Calculated properties

| Compound | Space group | Theory | Result |
|---|---|---|---|
| Tb(HCO2)3 | R3m, rhombohedral | r2SCAN | largest linear electro-optic coefficient 3.07 pm/V; largest EO figure of merit n³r 15.8 pm/V; maximum electro-optic figure of merit n³r/ε (ε along the field) 2.11 pm/V |
| MoN2 | P-6m2 | r2SCAN | largest linear electro-optic coefficient 0.59 pm/V; largest EO figure of merit n³r 37.4 pm/V; maximum electro-optic figure of merit n³r/ε (ε along the field) 2.36 pm/V |
| MgY6Si2S14 | P3, trigonal | r2SCAN | largest linear electro-optic coefficient 1.38 pm/V; largest EO figure of merit n³r 22.5 pm/V; maximum electro-optic figure of merit n³r/ε (ε along the field) 1.17 pm/V |
| InAg2BSe4 | I-4, tetragonal | r2SCAN | largest linear electro-optic coefficient 5.79 pm/V; largest EO figure of merit n³r 136 pm/V; maximum electro-optic figure of merit n³r/ε (ε along the field) 11.9 pm/V |
| chalcopyrite In0.5Ga0.5P | - | r2SCAN | largest linear electro-optic coefficient 2.30 pm/V; largest EO figure of merit n³r 68.4 pm/V; maximum electro-optic figure of merit n³r/ε (ε along the field) 5.61 pm/V |
| SnSr3Se4 | Pmm2, orthorhombic | r²SCAN and r²SCAN+rVV10 | largest linear electro-optic coefficient 83.1 pm/V; largest EO figure of merit n³r 1952 pm/V; maximum electro-optic figure of merit n³r/ε (ε along the field) 62.5 pm/V |
| NiMgCaH4 | P213, cubic | r2SCAN | largest linear electro-optic coefficient 7.38 pm/V; largest EO figure of merit n³r 122 pm/V; maximum electro-optic figure of merit n³r/ε (ε along the field) 5.20 pm/V; optical refractive index 2.546 |
| GaCuSiSe4 | I-4, tetragonal | r2SCAN | largest linear electro-optic coefficient 4.39 pm/V; largest EO figure of merit n³r 89.6 pm/V; maximum electro-optic figure of merit n³r/ε (ε along the field) 9.29 pm/V |
| TaSr2N3 | Cmc21, orthorhombic | r2SCAN | largest linear electro-optic coefficient 3.05 pm/V; largest EO figure of merit n³r 33.2 pm/V; maximum electro-optic figure of merit n³r/ε (ε along the field) 2.58 pm/V |
| SnBi2BaS6 | R3, rhombohedral | r²SCAN and r²SCAN+rVV10 | largest linear electro-optic coefficient 11.2 pm/V; largest EO figure of merit n³r 325 pm/V; maximum electro-optic figure of merit n³r/ε (ε along the field) 8.21 pm/V |
| Ag2SiSe3 | Cmc21 | r²SCAN and r²SCAN+rVV10 | largest linear electro-optic coefficient 4.23 pm/V; largest EO figure of merit n³r 89.6 pm/V; maximum electro-optic figure of merit n³r/ε (ε along the field) 8.77 pm/V |
| Ga3AsS3 | Cm, monoclinic | r2SCAN | largest linear electro-optic coefficient 3.58 pm/V; largest EO figure of merit n³r 58.3 pm/V; maximum electro-optic figure of merit n³r/ε (ε along the field) 6.38 pm/V |
| MgSrBaSbAs | Cmc21, orthorhombic | r²SCAN and r²SCAN+rVV10 | largest linear electro-optic coefficient 2.31 pm/V; largest EO figure of merit n³r 57.0 pm/V; maximum electro-optic figure of merit n³r/ε (ε along the field) 3.94 pm/V |
| Al14Ca11O32 | C2, monoclinic | r2SCAN | largest linear electro-optic coefficient 0.59 pm/V; largest EO figure of merit n³r 2.39 pm/V; maximum electro-optic figure of merit n³r/ε (ε along the field) 0.39 pm/V |
| MoBa2O3F4 | Cc, monoclinic | r2SCAN | largest linear electro-optic coefficient 22.9 pm/V; largest EO figure of merit n³r 149 pm/V; maximum electro-optic figure of merit n³r/ε (ε along the field) 7.84 pm/V |
| LiSiON | Pca21 | r2SCAN | largest linear electro-optic coefficient 1.46 pm/V; largest EO figure of merit n³r 9.01 pm/V; maximum electro-optic figure of merit n³r/ε (ε along the field) 1.07 pm/V |